When Ru on W's site in WO3 (P21/c) is calculated with DD-RSH-CAM, the distance between Ru and its nearest neighbor O in the -4 charge state is 1.93 angstrom and the Ru off-site displacement, q = -4 is 0.20 angstrom.
When Ru_Hf in ferroelectric orthorhombic hafnium(IV) oxide is calculated with DD-RSH-CAM, the distance between Ru and its nearest neighbor O in the -4 charge state is 2.01 angstrom and the Ru off-site displacement, q = -4 is 1.01 angstrom.
When Ru on Y's site in rhombohedral YOF (R-3m) is calculated with DD-RSH-CAM, the distance between Ru and its nearest neighbor O in the -3 charge state is 2.10 angstrom and the Ru off-site displacement, q = -3 is 1.24 angstrom.
We ran DD-RSH-CAM on Ru_Ti in ordered PbZr0.5Ti0.5O3 (R3m) and found that its distance between Ru and its nearest neighbor O in the -4 charge state is 1.88 angstrom and its Ru off-site displacement, q = -4 is 1.02 angstrom.
We ran HSE06 on Ru_Al in yttrium aluminum garnet (Y3Al5O12) (16a site, CN = 6 (O), d_avg = 1.92 Å) and found that its distance between Ru and its nearest neighbor O in the -1 charge state is 2.12 angstrom and its Ru off-site displacement, q = -1 is 0.00 angstrom.
When Ru on Sr's site in cubic SrTiO3 (Pm-3m) is calculated with r2SCAN, the distance between Ru and its nearest neighbor O in the +3 charge state is 1.93 angstrom, the Ru off-site displacement, q = +3 is 0.98 angstrom, the distance between Ru and its nearest neighbor O in the +1 charge state is 1.95 angstrom, the Ru off-site displacement, q = +1 is 1.04 angstrom, the distance between Ru and its nearest neighbor O in the 0 charge state is 1.98 angstrom and the Ru off-site displacement, q = 0 is 1.12 angstrom.
We ran DD-RSH-CAM on Ru_Cu in cuprite red copper oxide (remark: this charge state isn't settled) and found that its distance between Ru and its nearest neighbor O in the +3 charge state is 1.93 angstrom, its Ru off-site displacement, q = +3 is 0.01 angstrom, its distance between Ru and its nearest neighbor O in the +1 charge state is 1.95 angstrom, its Ru off-site displacement, q = +1 is 0.00 angstrom, its distance between Ru and its nearest neighbor O in the 0 charge state is 1.97 angstrom and its Ru off-site displacement, q = 0 is 0.00 angstrom.
We ran DD-RSH-CAM on Ru_Nb in ferroelectric lithium metaniobate and found that its distance between Ru and its nearest neighbor O in the -3 charge state is 2.07 angstrom and its Ru off-site displacement, q = -3 is 0.20 angstrom.